DFT results

We ran transition-state theory with Eckart tunneling on PBE0-D3(BJ)//ωB97X-D3(BJ) on the gas-phase silylation Cu(dmap)2 + SiH2Cl2 → Cu(SiHCl2)(dmap) + Hdmap (Hdmap: 1-dimethylamino-2-propanol, dmap: 1-dimethylamino-2-propoxide) (remark: not checked against measurements) and found that its log10 of the rate constant in cm³ molecule⁻¹ s⁻¹ (100 °C, high-pressure limit) is -21.5, its log10 of the rate constant in cm³ molecule⁻¹ s⁻¹ (200 °C, high-pressure limit) is -20.3, its log10 of the rate constant in cm³ molecule⁻¹ s⁻¹ (300 °C, high-pressure limit) is -19.5 and its log10 of the rate constant in cm³ molecule⁻¹ s⁻¹ (400 °C, high-pressure limit) is -19.0.

We ran transition-state theory with Eckart tunneling on r²SCAN-D4//ωB97X-D3(BJ) on the gas-phase reaction Ru(C2H5)Cp(CO)2 + SiH3OH → Ru(OSiH3)Cp(CO)2 + C2H6 (second reactant: a molecular model of a lone silanol, in its smallest model; surface modeled: silica) (remark: not checked against measurements) and found that its log10 of the rate constant in cm³ molecule⁻¹ s⁻¹ (100 °C, high-pressure limit) is -36.2, its log10 of the rate constant in cm³ molecule⁻¹ s⁻¹ (200 °C, high-pressure limit) is -31.7, its log10 of the rate constant in cm³ molecule⁻¹ s⁻¹ (300 °C, high-pressure limit) is -28.7 and its log10 of the rate constant in cm³ molecule⁻¹ s⁻¹ (400 °C, high-pressure limit) is -26.7.

When the gas-phase ligand-exchange reaction Rh(CH2CHCH2)(CO)2 + SiCl(CH3)3 → RhCl(CO)2 + Si(CH2CHCH2)(CH3)3 is calculated with transition-state theory with Eckart tunneling on r²SCAN-D4//ωB97X-D3(BJ) (remark: not checked against measurements), the log10 of the rate constant in cm³ molecule⁻¹ s⁻¹ (100 °C, high-pressure limit) is -31.8, the log10 of the rate constant in cm³ molecule⁻¹ s⁻¹ (200 °C, high-pressure limit) is -28.5, the log10 of the rate constant in cm³ molecule⁻¹ s⁻¹ (300 °C, high-pressure limit) is -26.3 and the log10 of the rate constant in cm³ molecule⁻¹ s⁻¹ (400 °C, high-pressure limit) is -24.8.

When the protonolysis reaction MoO2Br2(g) + PH3(g) → MoO2(PH2)Br(g) + HBr(g) is calculated with transition-state theory with Eckart tunneling on PBE0-D3(BJ)//ωB97X-D3(BJ) (remark: the same calculation in ωB97M-V missed its lab check on rates), the log10 of the rate constant in cm³ molecule⁻¹ s⁻¹ (100 °C, high-pressure limit) is -27.9, the log10 of the rate constant in cm³ molecule⁻¹ s⁻¹ (200 °C, high-pressure limit) is -24.7, the log10 of the rate constant in cm³ molecule⁻¹ s⁻¹ (300 °C, high-pressure limit) is -22.7 and the log10 of the rate constant in cm³ molecule⁻¹ s⁻¹ (400 °C, high-pressure limit) is -21.2.